Simulation summary

orthorhombic Cu8S6Sn [Pmn2_1] by r²SCAN => formation enthalpy -0.20 eV atom⁻¹
orthorhombic Ni2O7Y2 [Imma] by r²SCAN => formation enthalpy -2.23 eV atom⁻¹
Ba7Ta6O21 [P63/mmc] by r2SCAN+rVV10 => formation enthalpy -3.31 eV atom⁻¹
orthorhombic Be4PoSe3 [Pmn2_1] by r2SCAN+rVV10 => formation enthalpy -0.67 eV atom⁻¹
orthorhombic C3F4 [Pbcn] by r2SCAN+rVV10 => formation enthalpy -0.81 eV atom⁻¹
tetragonal Bi2Cu2Nb3 [I4/mmm] by r²SCAN => formation enthalpy 0.08 eV atom⁻¹
tetragonal Al7Cu9Te16 [P-4] by r²SCAN => formation enthalpy -0.38 eV atom⁻¹
monoclinic AgMgPS4 [Pc] by r2SCAN+rVV10 => formation enthalpy -0.66 eV atom⁻¹
cubic Ni7Pd [Fm-3m] by r²SCAN => formation enthalpy 0.04 eV atom⁻¹
cubic Ru15TeTi16 [Fm-3m] by r²SCAN => formation enthalpy -0.74 eV atom⁻¹
NaCu3Ga2Nb2O12 [Pn-3] by r²SCAN => formation enthalpy -1.91 eV atom⁻¹
orthorhombic AsP3Pd3Se2 [Pbcn] by r²SCAN => formation enthalpy -0.36 eV atom⁻¹
CsAlTa4Te4 [Immm] by r2SCAN+rVV10 => formation enthalpy -0.62 eV atom⁻¹
triclinic Cl31KRe8Se8Te8 [P1] by HSE06+D3 => formation enthalpy -0.70 eV atom⁻¹
orthorhombic BeLi2S2 [Ibam] by r²SCAN => formation enthalpy -1.32 eV atom⁻¹
orthorhombic KTe3W3 [Pnma] by r2SCAN+rVV10 => formation enthalpy -0.35 eV atom⁻¹
Y2Zn3 [Cmcm] by r²SCAN => formation enthalpy -0.40 eV atom⁻¹
triclinic HgI6Mg2 [P-1] by HSE => formation enthalpy -0.93 eV atom⁻¹
triclinic MgMn2O12Si4 [P-1] by r2SCAN+U+rVV10 => formation enthalpy -2.81 eV atom⁻¹
ScGeAsO6 [P312] by r2SCAN+rVV10 => formation enthalpy -2.31 eV atom⁻¹
tetragonal Al2ErPt5 [I4/mmm] by r²SCAN => formation enthalpy -1.18 eV atom⁻¹
tetragonal LaRuSbZr2 [P4/nmm] by r²SCAN => formation enthalpy -0.81 eV atom⁻¹
monoclinic CdCu2S3SiTe [Cm] by r2SCANh => formation enthalpy -0.55 eV atom⁻¹
rhombohedral F6SiSn [R-3m] by r2SCAN+rVV10 => formation enthalpy -3.07 eV atom⁻¹